Simulation summary

HSE06 hybrid DFT predicts that V_O containing one H in amorphous In_1Ga_3Zn_2O_x (5 sites averaged, local shell Ga2Zn1) (remark: a learned potential made the glass; not checked against measurements; the RPA puts such levels lower in energy; some of its traps are shallow in r2SCAN, and may ionise in a larger cell) has a transition level below conduction band (+1/-1) of -0.18 eV and a transition level below conduction band (+1/-1, after any downhill hop at each charge) of -0.39 eV. r2SCAN+rVV10 gives a single Cu adatom on W(110) with Zn in a quarter of its top layer (remark: the added element's arrangement is assumed) an energy change on exchange with a surface atom of -0.175 eV. r2SCAN-D4//ωB97X-D3(BJ) gives the gas-phase dissociative ionization e⁻ + Ru(cod)(CO) → Ru(cod)⁺ + CO + 2 e⁻ (cod: 1,5-cyclooctadiene) (remark: not checked against measurements) a thermochemical threshold energy at 0 K of 8.14 eV. transition-state theory on HSE06-D3(BJ)//r2SCAN+rVV10 gives the reaction H* + H* → H2(g) (recombinative desorption) at the two atoms of one dimer (Si-H and Si-H) on H-covered Si(001)-2×1, with one As atom in the nearest like top site that isn't bonded to the site (no H on As, 2.36 nm² cell) (remark: r2SCAN+rVV10 missed its lab check on barriers) a log10 of the rate constant of crossing the barrier in s⁻¹ (400 °C) of -5.9, a log10 of the rate constant of crossing the barrier in s⁻¹ (600 °C) of -1.4, a log10 of the rate constant of crossing the barrier in s⁻¹ (800 °C) of 1.3 and a log10 of the rate constant of crossing the barrier in s⁻¹ (1000 °C) of 3.3. r2SCAN on r2SCAN+rVV10 geometries predicts that an I atom (bonded to 3 Rh of the surface; one of 2 alike) of reacted SiH2I2 (split into SiH (on Rh), H (on Rh) and 2 × I (on Rh)) on bare Rh(111) surface (surface coverage 1.01 nm⁻²) (remark: other products may be lower) has a Bader charge of I (ground state) of -0.07 e, a Bader charge of I (with the core hole, counting its charge) of 0.11 e and an adsorbate's gain of Bader electrons with the core hole (which overstates the charge transfer) of 0.87. r2SCAN molecular dynamics predicts that one impact of a neutral 6.8 eV Xe atom on bare Pt(111) (incident at 30° from the normal, on a line that passes 0.85 Å from Pt at the top and 1.93 Å from Pt at the top, slab at 0 K) (remark: not checked against measurements; one trajectory, not a mean) has a number of the slab's bonds left broken of 0.00. r2SCAN meta-GGA predicts that amorphous gallium zinc oxide (Ga:Zn = 5:1 in atomic ratio) with interstitial chlorine (at a site where it rests at charge -1 as a chloride ion, with Cl bonded to Zn at 2.26 Å, Ga at 2.49 Å, Zn at 2.76 Å, Fermi level at the conduction band minimum, against ½Cl2) (remark: a learned potential made the glass; not checked against measurements; one site in one model) has a formation energy (charge -1) of -1.16 eV. scalar-relativistic Hartree-Fock predicts that a two-atom system of uncharged Br and Te in free space (ΔE = E_pair − ΣE_atom, lowest electronic state identified) (remark: not checked against measurements) has an interaction energy (2.2 Å apart) of -0.230 eV and an interaction energy (2.4 Å apart) of -0.951 eV. detailed balance with unit sticking on rev-vdW-DF2 predicts that SiH2F2 adsorbed on Si-terminated hexagonal MoSi2(10-11) (remark: this method missed its lab check on binding energies) has a log10 of the desorption rate constant in s⁻¹ (200 °C) of 12.9, a log10 of the desorption rate constant in s⁻¹ (300 °C) of 13.1 and a log10 of the desorption rate constant in s⁻¹ (400 °C) of 13.3. HSE06 hybrid DFT gives regular O atom near the a-HfO2/a-In2O3 interface (1.6 Å into the amorphous In2O3 from interface 2, total charge +1, reaction: O-H → H on another O, sought towards the channel's middle) (remark: one path at one site in one model; the reactants have a lower arrangement; not checked against measurements) a forward barrier of 0.42 eV and a reaction energy (final less initial state) of -0.16 eV. HSE06 on r2SCAN+rVV10 geometries predicts that ZrO2 + 12.5 at.% Lu (cation basis), orthorhombic Pbca, antipolar, with 3.12% of O sites empty to balance the dopant charge (0 GPa, Zr28Lu4O62 quasirandom supercell, single configuration) (remark: not checked against measurements) has a calculated band gap (counting any defect levels) of 5.31 eV. optB88-vdW//r2SCAN+rVV10 predicts that the reaction O-H* + MoO2Br2 → O-MoO2Br* + HBr on hydroxylated ZrO2(-111) in the monoclinic phase, with 4.5 bridging OH/nm² (simulation cell cross-section 1.33 nm²) (remark: not checked against measurements) has a reaction energy (from the separated reactants to the adsorbed products) of -2.06 eV, a reaction energy (from the separated reactants to the separated products) of -1.66 eV and a desorption energy of the gaseous product of 0.40 eV. RPBE ΔSCF on r2SCAN+rVV10 geometries predicts that a surface Ru atom (bonded to H and 9 Ru; level with the adsorbate-free surface's top heavy atom; one of 4 alike) beside reacted Si2H6 (split into H2Si2 (on Ru) and 4 × H (on Ru)) on bare Ru(0001) surface (surface coverage 0.99 nm⁻²) (remark: its lab check passed, but had no case like this; other products may be lower) has a core-level Ru 3d5/2 binding energy (from the Fermi level, calibrated to one measured line) of 279.69 eV and a core-level Ru 3d5/2 binding-energy shift (relative to the substrate's own line) of -0.30 eV. ωB97M-V/C-PCM//B3LYP-D4 gives H3PO4-assisted hydrolysis of the Si–N bond in the silicon nitride cluster model Si(NH2)3-NHSi(OH)3 in aqueous solution (microsolvated by 3 extra waters, 1 mol/L etchant, associative route) (remark: this method missed its lab check) a Gibbs energy of the reactant complex relative to the separated reactants (25 °C) of -15.8 kJ/mol, a Gibbs energy of the first transition state relative to the separated reactants (Si-O forms, 25 °C) of 8.8 kJ/mol, a Gibbs energy of the first intermediate relative to the separated reactants (adduct, 25 °C) of -25.8 kJ/mol, a Gibbs energy of the second intermediate relative to the separated reactants (adduct, 25 °C) of -67.6 kJ/mol, a Gibbs energy of the third transition state relative to the separated reactants (2 H transfers, 25 °C) of -11.1 kJ/mol and a Gibbs energy of the third intermediate relative to the separated reactants (adduct, 25 °C) of -37.7 kJ/mol. r2SCAN meta-GGA gives the point defect P_{Hf} in monoclinic HfO2 (P21/c) (charge state -1) (remark: such values missed their lab check) an initial-state O 1s binding-energy shift from the perfect crystal (one atom 3.5 Å from the defect's centre) of -0.01 eV, an initial-state O 1s binding-energy shift from the perfect crystal (one atom 3.6 Å from the defect's centre) of -0.13 eV and an initial-state O 1s binding-energy shift from the perfect crystal (one atom 4.8 Å from the defect's centre) of -0.46 eV. r2SCAN meta-GGA gives a Ga atom (neighbours O at 1.83, 1.89, 1.94 and 2.31 Å; H at 1.61 Å; nearest metal Ga at 2.90 Å; 1.61 Å from the defect) at interstitial H (charge -1; as H on metal; nearest metals Ga at 1.6 Å, Zn at 1.7 Å, Ga at 2.5 Å, Ga at 3.0 Å and In at 3.0 Å) in a-In–Ga–Zn–O with cation ratio In:Ga:Zn = 2:3:1 (remark: such values missed their lab check; a learned potential made the glass; usually not the lowest form at this charge; includes a lasting rearrangement of the glass) a quadrupole coupling C_Q of ⁷¹Ga of 18.6 MHz and a field-gradient asymmetry η of 0.49.